First-principles data

1. organosilicate glass (SiCOH) with two methyl groups to three Si (modelled as Si27C18O45H54), reaction Si-CH3 + HF → Si-F + CH4 of one molecule with one Si-CH3 bond, at one 1.83 Å bond picked as typical, with the attacked Si bonded to 3 O and 1 C, and the leaving C to 3 H and 1 Si at angles of 110°, 110° and 113° to the bond: r²SCAN+rVV10 (remark: this method missed its lab check on reaction energies; the glass is a bond-switching model) reaction energy E_rxn (w.r.t. the isolated molecule and bare glass, by-product outgassed, negative if downhill) -1.54 eV
2. CH3NC(CH3)NCH2O* + O* -> CH3NC(CH3)NCHO* + OH* on Cu (111): r²SCAN+rVV10//rev-vdW-DF2 (remark: not checked against measurements) energy change of the surface reaction, each species adsorbed on its own -0.85 eV
3. the reaction CH3C(C)CHC(CH3)CO* → CH3C(C)CHCCH3* + CO* on Ru(0001): RPBE//rev-vdW-DF2 (remark: not checked against measurements) energy change of the surface reaction, each species adsorbed on its own -0.47 eV
4. W(110) with 0.9×10¹⁴ cm⁻² F adsorbed on the terrace, etch step *WO2F + *F → WO2F2(g) (the W is an adatom, and takes F from the terrace), 1.13 nm² supercell: r²SCAN+rVV10 (remark: not checked against measurements) E_rxn to the isolated products 4.37 eV, reaction energy with the products still adsorbed 0.64 eV, energy of the desorbed gaseous product relative to its adsorbed state 3.73 eV, ΔE_rxn with the product adsorbed in its lowest-energy form found 0.11 eV, E_des (from the most stable adsorbed form found) 4.26 eV
5. the reaction AlBrCl* → AlBr* + Cl* on Al-terminated γ-TiAl(110): RPBE//rev-vdW-DF2 (remark: this method puts whole depositions too far uphill) energy change of the surface reaction, each species adsorbed on its own 0.22 eV
6. NH/TiN(111) (1 ML, adsorbed at the next-layer N sites), reaction N-H* + MoCl5 → N-MoCl4* + HCl, surface cell area 0.93 nm²: RPBE//r²SCAN+rVV10 (remark: not checked against measurements) energy of the adsorbed products relative to the separated reactants 0.85 eV, reaction energy to the fully separated products, referenced to the separated reactants 0.53 eV, ΔE_r for non-interacting reactants going to non-interacting products, with the surface annealed -0.85 eV, energy cost of desorbing the volatile by-product -0.32 eV
7. amorphous SiO2 surface with an OH density of 4.1 nm⁻², reaction O-H* + MoCl5 → O-MoCl4* + HCl at a full inhibitor layer of tris(dimethylamino)(methyl)silane (bound by SiMe(NMe2)3 + H* → SiC5H15N2* + C2H7N; 1.4 per nm²), surface cell area 1.45 nm²: r²SCAN+rVV10 (remark: not checked against measurements; one patch of a glass that a learned potential made; the slab has a lower form) reaction energy to the fully separated products, referenced to the separated reactants -0.21 eV
8. *Al(CH3CH(CH2)CH3)(acac) → *Al(acac) + *CH3CH(CH2)CH3 over IrAl(110) (Al/Ir termination, acac = acetylacetonate), acac: acetylacetonate: RPBE//rev-vdW-DF2 (remark: this method puts whole depositions too far uphill) energy change of the surface reaction, each species adsorbed on its own -0.75 eV
9. SiH4(ads) → SiH3(ads) + H(ads) on MoSi2(112) (tetragonal, Si termination, F precoverage 14.5 nm⁻²), supercell area of 1.24 nm²: RPBE//rev-vdW-DF2 (remark: not checked against measurements; the surface itself rearranges; the layer rearranges into a higher form than its reference, and a lower one may exist; an adsorbed state may be short-lived; the layer has a lower arrangement that the search missed; may include a further rebuilding of the surface) energy change of the surface reaction, each species adsorbed on its own 0.57 eV
10. reaction between surface-bound TaBr2 and one hydrogen adatom to give TaBr and HBr, both adsorbed, on the N-terminated (10-11) face of epsilon-phase TaN: optB88-vdW//rev-vdW-DF2 (remark: this method puts whole depositions too far uphill) energy change of the surface reaction, each species adsorbed on its own 2.36 eV
11. elementary step Co(PF3)3* → Co(PF3)2* + PF3* on CoAl(110) with mixed Al/Co termination: RPBE//rev-vdW-DF2 (remark: this method puts whole depositions too far uphill) energy change of the surface reaction, each species adsorbed on its own -0.76 eV
12. surface decomposition of CF3C(O)CC(CF3)O* to CF2C(O)CC(CF3)O* + F* on the Al termination of θ-CuAl2(001): rev-vdW-DF2 (remark: not checked against measurements) energy change of the surface reaction, each species adsorbed on its own -1.61 eV